Simulation summary

According to r2SCAN + Boltzmann transport with a constant mean free path, Ir5La in P6/mmm (r2SCAN structure) (remark: this method missed its lab check) has a normal Hall coefficient at 295 K (low field along a, negative for n-type conduction) of 1.31 ×10⁻¹⁰ m³/C, an ordinary Hall coefficient R_0 in the low-field limit (T = 295 K, H ∥ c, negative for electrons) of 2.03 ×10⁻¹⁰ m³/C and an ordinary ⟨R_H⟩ (295 K, B → 0, orientation average) of 1.55 ×10⁻¹⁰ m³/C.
At the r2SCAN + Boltzmann transport with a constant relaxation time level, NbPbS2 in P63/mmc (r2SCAN structure) (remark: this method missed its lab check on Hall coefficients for a constant mean free path; so anisotropic that a polycrystal's value can lie far from the mean) shows a normal Hall coefficient at 295 K (low field along a, negative for n-type conduction) of 2.71 ×10⁻¹⁰ m³/C, an ordinary Hall coefficient R_0 in the low-field limit (T = 295 K, H ∥ c, negative for electrons) of 1.46 ×10⁻¹⁰ m³/C and an ordinary ⟨R_H⟩ (295 K, B → 0, orientation average) of 2.30 ×10⁻¹⁰ m³/C.
At the r2SCAN + Boltzmann transport with electron-phonon scattering level, CsCl-type RhLu (remark: this method missed its lab check on Hall coefficients for a constant mean free path; may not be converged) shows a normal Hall coefficient at 295 K (low field, negative for n-type conduction) of 1.05 ×10⁻¹⁰ m³/C and a Hall mobility limited by electron-phonon scattering at T = 295 K of 31 cm²/(V s).
According to r2SCAN + SOC + Boltzmann transport with a constant mean free path, half-Heusler BiCuMg (r2SCAN structure) (remark: the same calculation in r2SCAN missed its lab check) has a normal Hall coefficient at 295 K (low field, negative for n-type conduction) of -6.88 ×10⁻¹⁰ m³/C.
According to r2SCAN + Boltzmann transport with a constant relaxation time, Hf3Al3C5 in P63/mmc (r2SCAN structure) (remark: this method missed its lab check on Hall coefficients for a constant mean free path; so anisotropic that a polycrystal's value can lie far from the mean; numerically unsure, as it hardly conducts in one direction) has a normal Hall coefficient at 295 K (low field along a, negative for n-type conduction) of -6.27 ×10⁻¹⁰ m³/C, an ordinary Hall coefficient R_0 in the low-field limit (T = 295 K, H ∥ c, negative for electrons) of -5.17 ×10⁻¹⁰ m³/C and an ordinary ⟨R_H⟩ (295 K, B → 0, orientation average) of -5.90 ×10⁻¹⁰ m³/C.
According to r2SCAN + Boltzmann transport with a constant mean free path, Cd2Ba3As4 in C2/m (r2SCAN structure, axes b < c < a) (remark: this method missed its lab check; without dispersion, so weakly bound layers or chains may lie too far apart; its Fermi surface is small, so slight doping could change this greatly; it has a gap, or nearly one, in some functional, so may be no metal; a component's sign depends on the scattering that is assumed; the bands' parts of the mean Hall coefficient nearly cancel, so unequal scattering could change even its sign; so anisotropic that a polycrystal's value can lie far from the mean) has an ordinary ⟨R_H⟩ (295 K, B → 0, orientation average) of 39.2 ×10⁻¹⁰ m³/C.
At the r2SCAN + SOC + Boltzmann transport with a constant mean free path level, LaRuGe in P4/nmm (r2SCAN structure) (remark: the same calculation in r2SCAN missed its lab check; a component's sign depends on the scattering that is assumed) shows a normal Hall coefficient at 295 K (low field along a, negative for n-type conduction) of 0.669 ×10⁻¹⁰ m³/C, an ordinary Hall coefficient R_0 in the low-field limit (T = 295 K, H ∥ c, negative for electrons) of 3.69 ×10⁻¹⁰ m³/C and an ordinary ⟨R_H⟩ (295 K, B → 0, orientation average) of 1.68 ×10⁻¹⁰ m³/C.
According to PBEsol + Boltzmann transport with a constant mean free path, OsY3 in Pnma (r2SCAN structure, axes c < a < b) (remark: the same calculation in r2SCAN missed its lab check) has a normal Hall coefficient at 295 K (low field along a, negative for n-type conduction) of -2.11 ×10⁻¹⁰ m³/C, a normal Hall coefficient at 295 K (low field along b, negative for n-type conduction) of -10.9 ×10⁻¹⁰ m³/C, an ordinary Hall coefficient R_0 in the low-field limit (T = 295 K, H ∥ c, negative for electrons) of -3.01 ×10⁻¹⁰ m³/C and an ordinary ⟨R_H⟩ (295 K, B → 0, orientation average) of -5.36 ×10⁻¹⁰ m³/C.
According to HSE06 + Boltzmann transport with a constant relaxation time, Zr2CS MAX phase (r2SCAN structure) (remark: the same calculation in r2SCAN missed its lab check on Hall coefficients for a constant mean free path; so anisotropic that a polycrystal's value can lie far from the mean) has a normal Hall coefficient at 295 K (low field along a, negative for n-type conduction) of -21.9 ×10⁻¹⁰ m³/C, an ordinary Hall coefficient R_0 in the low-field limit (T = 295 K, H ∥ c, negative for electrons) of -9.07 ×10⁻¹⁰ m³/C and an ordinary ⟨R_H⟩ (295 K, B → 0, orientation average) of -17.7 ×10⁻¹⁰ m³/C.
At the LAK + Boltzmann transport with a constant mean free path level, B2 CuPd in Pm-3m (r2SCAN structure) (remark: the same calculation in r2SCAN missed its lab check; the mean Hall coefficient's sign depends on the scattering that is assumed) shows a normal Hall coefficient at 295 K (low field, negative for n-type conduction) of 0.641 ×10⁻¹⁰ m³/C.
According to PBEsol + Boltzmann transport with a constant mean free path, C15 CaAl2 in Fd-3m (r2SCAN structure) (remark: the same calculation in r2SCAN missed its lab check) has a normal Hall coefficient at 295 K (low field, negative for n-type conduction) of 3.14 ×10⁻¹⁰ m³/C.
According to PBEsol + Boltzmann transport with a constant mean free path, cubic Laves phase Pd2Sr (r2SCAN structure) (remark: the same calculation in r2SCAN missed its lab check; the mean Hall coefficient's sign depends on the scattering that is assumed) has a normal Hall coefficient at 295 K (low field, negative for n-type conduction) of -4.83 ×10⁻¹⁰ m³/C.
At the HSE06 + Boltzmann transport with a constant relaxation time level, TaBaSe3 in P63/mmc (r2SCAN structure) (remark: the same calculation in r2SCAN missed its lab check on Hall coefficients for a constant mean free path; without dispersion, so weakly bound layers or chains may lie too far apart; so anisotropic that a polycrystal's value can lie far from the mean) shows a normal Hall coefficient at 295 K (low field along a, negative for n-type conduction) of -5.39 ×10⁻¹⁰ m³/C, an ordinary Hall coefficient R_0 in the low-field limit (T = 295 K, H ∥ c, negative for electrons) of -76.2 ×10⁻¹⁰ m³/C and an ordinary ⟨R_H⟩ (295 K, B → 0, orientation average) of -29.0 ×10⁻¹⁰ m³/C.
According to r2SCAN + Boltzmann transport with a constant mean free path, OsW2B2 in Pnnm (r2SCAN structure, axes c < a < b) (remark: this method missed its lab check; the mean Hall coefficient's sign depends on the scattering that is assumed; the bands' parts of the mean Hall coefficient nearly cancel, so unequal scattering could change even its sign) has a normal Hall coefficient at 295 K (low field along a, negative for n-type conduction) of 0.456 ×10⁻¹⁰ m³/C, a normal Hall coefficient at 295 K (low field along b, negative for n-type conduction) of 1.07 ×10⁻¹⁰ m³/C, an ordinary Hall coefficient R_0 in the low-field limit (T = 295 K, H ∥ c, negative for electrons) of 0.000 ×10⁻¹⁰ m³/C and an ordinary ⟨R_H⟩ (295 K, B → 0, orientation average) of 0.509 ×10⁻¹⁰ m³/C.
According to r2SCAN + SOC + Boltzmann transport with a constant mean free path, In4Rh2Zr5 in Pbam (r2SCAN structure, axes c < a < b) (remark: the same calculation in r2SCAN missed its lab check; so anisotropic that a polycrystal's value can lie far from the mean) has a normal Hall coefficient at 295 K (low field along a, negative for n-type conduction) of -12.5 ×10⁻¹⁰ m³/C, a normal Hall coefficient at 295 K (low field along b, negative for n-type conduction) of -6.98 ×10⁻¹⁰ m³/C, an ordinary Hall coefficient R_0 in the low-field limit (T = 295 K, H ∥ c, negative for electrons) of -80.7 ×10⁻¹⁰ m³/C and an ordinary ⟨R_H⟩ (295 K, B → 0, orientation average) of -33.4 ×10⁻¹⁰ m³/C.
At the r2SCAN + Boltzmann transport with a constant mean free path level, GaAu2Mg in P63/mmc (r2SCAN structure) (remark: this method missed its lab check; so anisotropic that a polycrystal's value can lie far from the mean) shows a normal Hall coefficient at 295 K (low field along a, negative for n-type conduction) of 4.17 ×10⁻¹⁰ m³/C, an ordinary Hall coefficient R_0 in the low-field limit (T = 295 K, H ∥ c, negative for electrons) of 0.877 ×10⁻¹⁰ m³/C and an ordinary ⟨R_H⟩ (295 K, B → 0, orientation average) of 3.07 ×10⁻¹⁰ m³/C.
According to r2SCAN + Boltzmann transport with a constant mean free path, Li4Ba3Sn8 in C2/m (r2SCAN structure, axes b < c < a) (remark: this method missed its lab check; a component's sign depends on the scattering that is assumed; so anisotropic that a polycrystal's value can lie far from the mean) has an ordinary ⟨R_H⟩ (295 K, B → 0, orientation average) of -37.9 ×10⁻¹⁰ m³/C.
According to LAK + Boltzmann transport with a constant mean free path, Cu3P in P-3m1 (r2SCAN structure) (remark: the same calculation in r2SCAN missed its lab check; the lattice has imaginary phonons at 295 K in one or more functionals; a component's sign depends on the scattering that is assumed) has a normal Hall coefficient at 295 K (low field along a, negative for n-type conduction) of 0.520 ×10⁻¹⁰ m³/C, an ordinary Hall coefficient R_0 in the low-field limit (T = 295 K, H ∥ c, negative for electrons) of 4.06 ×10⁻¹⁰ m³/C and an ordinary ⟨R_H⟩ (295 K, B → 0, orientation average) of 1.70 ×10⁻¹⁰ m³/C.
At the PBEsol + Boltzmann transport with a constant relaxation time level, C36 NbZn2 in P63/mmc (r2SCAN structure) (remark: the same calculation in r2SCAN missed its lab check on Hall coefficients for a constant mean free path; the mean Hall coefficient's sign depends on the scattering that is assumed) shows a normal Hall coefficient at 295 K (low field along a, negative for n-type conduction) of -1.93 ×10⁻¹⁰ m³/C, an ordinary Hall coefficient R_0 in the low-field limit (T = 295 K, H ∥ c, negative for electrons) of -1.81 ×10⁻¹⁰ m³/C and an ordinary ⟨R_H⟩ (295 K, B → 0, orientation average) of -1.89 ×10⁻¹⁰ m³/C.
According to r2SCAN + Boltzmann transport with a constant relaxation time, Mo3B2 in P4/mbm (r2SCAN structure) (remark: this method missed its lab check on Hall coefficients for a constant mean free path) has a normal Hall coefficient at 295 K (low field along a, negative for n-type conduction) of -1.36 ×10⁻¹⁰ m³/C, an ordinary Hall coefficient R_0 in the low-field limit (T = 295 K, H ∥ c, negative for electrons) of -2.22 ×10⁻¹⁰ m³/C and an ordinary ⟨R_H⟩ (295 K, B → 0, orientation average) of -1.65 ×10⁻¹⁰ m³/C.
According to PBEsol + Boltzmann transport with a constant mean free path, SrPtGe in P213 (r2SCAN structure) (remark: the same calculation in r2SCAN missed its lab check) has a normal Hall coefficient at 295 K (low field, negative for n-type conduction) of 10.9 ×10⁻¹⁰ m³/C.
At the PBEsol + Boltzmann transport with a constant mean free path level, Pt3Al in Pm-3m (r2SCAN structure) (remark: the same calculation in r2SCAN missed its lab check; the lattice has imaginary phonons at 295 K in one or more functionals) shows a normal Hall coefficient at 295 K (low field, negative for n-type conduction) of 1.94 ×10⁻¹⁰ m³/C.
According to r2SCAN + SOC + Boltzmann transport with a constant mean free path, Sc3OsC4 in Immm (r2SCAN structure, axes a < b < c) (remark: the same calculation in r2SCAN missed its lab check; the mean Hall coefficient's sign depends on the scattering that is assumed; so anisotropic that a polycrystal's value can lie far from the mean) has a normal Hall coefficient at 295 K (low field along a, negative for n-type conduction) of 0.964 ×10⁻¹⁰ m³/C, a normal Hall coefficient at 295 K (low field along b, negative for n-type conduction) of 2.50 ×10⁻¹⁰ m³/C, an ordinary Hall coefficient R_0 in the low-field limit (T = 295 K, H ∥ c, negative for electrons) of 1.45 ×10⁻¹⁰ m³/C and an ordinary ⟨R_H⟩ (295 K, B → 0, orientation average) of 1.64 ×10⁻¹⁰ m³/C.
At the PBEsol + Boltzmann transport with a constant mean free path level, MoSi2-type Au2Al in I4/mmm (r2SCAN structure) (remark: the same calculation in r2SCAN missed its lab check; the lattice has imaginary phonons at 295 K in one or more functionals) shows a normal Hall coefficient at 295 K (low field along a, negative for n-type conduction) of 1.79 ×10⁻¹⁰ m³/C, an ordinary Hall coefficient R_0 in the low-field limit (T = 295 K, H ∥ c, negative for electrons) of 1.59 ×10⁻¹⁰ m³/C and an ordinary ⟨R_H⟩ (295 K, B → 0, orientation average) of 1.73 ×10⁻¹⁰ m³/C.
At the r2SCAN + SOC + Boltzmann transport with a constant relaxation time level, TiSb2 in I4/mcm (r2SCAN structure) (remark: the same calculation in r2SCAN missed its lab check on Hall coefficients for a constant mean free path) shows a normal Hall coefficient at 295 K (low field along a, negative for n-type conduction) of -53.4 ×10⁻¹⁰ m³/C, an ordinary Hall coefficient R_0 in the low-field limit (T = 295 K, H ∥ c, negative for electrons) of 41.2 ×10⁻¹⁰ m³/C and an ordinary ⟨R_H⟩ (295 K, B → 0, orientation average) of -21.9 ×10⁻¹⁰ m³/C.
At the LAK + Boltzmann transport with a constant mean free path level, Au2Sr in Imma (r2SCAN structure, axes a < b < c) (remark: the same calculation in r2SCAN missed its lab check) shows a normal Hall coefficient at 295 K (low field along a, negative for n-type conduction) of -3.96 ×10⁻¹⁰ m³/C, a normal Hall coefficient at 295 K (low field along b, negative for n-type conduction) of -1.82 ×10⁻¹⁰ m³/C, an ordinary Hall coefficient R_0 in the low-field limit (T = 295 K, H ∥ c, negative for electrons) of -4.23 ×10⁻¹⁰ m³/C and an ordinary ⟨R_H⟩ (295 K, B → 0, orientation average) of -3.34 ×10⁻¹⁰ m³/C.
At the PBEsol + Boltzmann transport with a constant relaxation time level, α-ThSi2-type LaGe2 in I41/amd (r2SCAN structure) (remark: the same calculation in r2SCAN missed its lab check on Hall coefficients for a constant mean free path) shows a normal Hall coefficient at 295 K (low field along a, negative for n-type conduction) of -2.57 ×10⁻¹⁰ m³/C, an ordinary Hall coefficient R_0 in the low-field limit (T = 295 K, H ∥ c, negative for electrons) of -9.64 ×10⁻¹⁰ m³/C and an ordinary ⟨R_H⟩ (295 K, B → 0, orientation average) of -4.93 ×10⁻¹⁰ m³/C.
At the r2SCAN + Boltzmann transport with electron-phonon scattering level, PdNiGe in P4/nmm (remark: this method missed its lab check on Hall coefficients for a constant mean free path) shows a normal Hall coefficient at 295 K (low field along a, negative for n-type conduction) of -4.97 ×10⁻¹⁰ m³/C, an ordinary Hall coefficient R_0 in the low-field limit (T = 295 K, H ∥ c, negative for electrons) of -5.58 ×10⁻¹⁰ m³/C, an ordinary ⟨R_H⟩ (295 K, B → 0, orientation average) of -5.17 ×10⁻¹⁰ m³/C and a phonon-limited μ_H at 295 K (from directional averages) of 45 cm²/(V s).
At the LAK + Boltzmann transport with a constant relaxation time level, Ag2Ca in Imma (r2SCAN structure, axes a < b < c) (remark: the same calculation in r2SCAN missed its lab check on Hall coefficients for a constant mean free path) shows a normal Hall coefficient at 295 K (low field along a, negative for n-type conduction) of -4.71 ×10⁻¹⁰ m³/C, a normal Hall coefficient at 295 K (low field along b, negative for n-type conduction) of -2.12 ×10⁻¹⁰ m³/C, an ordinary Hall coefficient R_0 in the low-field limit (T = 295 K, H ∥ c, negative for electrons) of -1.90 ×10⁻¹⁰ m³/C and an ordinary ⟨R_H⟩ (295 K, B → 0, orientation average) of -2.91 ×10⁻¹⁰ m³/C.
According to r2SCAN + SOC + Boltzmann transport with a constant relaxation time, Ga5Ca3 in Cmcm (r2SCAN structure, axes a < b < c) (remark: the same calculation in r2SCAN missed its lab check on Hall coefficients for a constant mean free path; so anisotropic that a polycrystal's value can lie far from the mean) has a normal Hall coefficient at 295 K (low field along a, negative for n-type conduction) of -3.91 ×10⁻¹⁰ m³/C, a normal Hall coefficient at 295 K (low field along b, negative for n-type conduction) of 7.32 ×10⁻¹⁰ m³/C, an ordinary Hall coefficient R_0 in the low-field limit (T = 295 K, H ∥ c, negative for electrons) of 10.5 ×10⁻¹⁰ m³/C and an ordinary ⟨R_H⟩ (295 K, B → 0, orientation average) of 4.62 ×10⁻¹⁰ m³/C.
At the r2SCAN + Boltzmann transport with a constant mean free path level, inverse perovskite Ba3PbO in Pm-3m (r2SCAN structure) (remark: this method missed its lab check; without dispersion, so weakly bound layers or chains may lie too far apart; its Fermi surface is small, so slight doping could change this greatly; it has a gap, or nearly one, in some functional, so may be no metal; the mean Hall coefficient's sign depends on the scattering that is assumed; may not be converged; the bands' parts of the mean Hall coefficient nearly cancel, so unequal scattering could change even its sign) shows a normal Hall coefficient at 295 K (low field, negative for n-type conduction) of -480 ×10⁻¹⁰ m³/C.
At the HSE06 + Boltzmann transport with a constant mean free path level, Pd2Y3Si3 in Cmcm (r2SCAN structure, axes a < b < c) (remark: the same calculation in r2SCAN missed its lab check; so anisotropic that a polycrystal's value can lie far from the mean) shows a normal Hall coefficient at 295 K (low field along a, negative for n-type conduction) of -3.26 ×10⁻¹⁰ m³/C, a normal Hall coefficient at 295 K (low field along b, negative for n-type conduction) of 12.1 ×10⁻¹⁰ m³/C, an ordinary Hall coefficient R_0 in the low-field limit (T = 295 K, H ∥ c, negative for electrons) of 8.23 ×10⁻¹⁰ m³/C and an ordinary ⟨R_H⟩ (295 K, B → 0, orientation average) of 5.70 ×10⁻¹⁰ m³/C.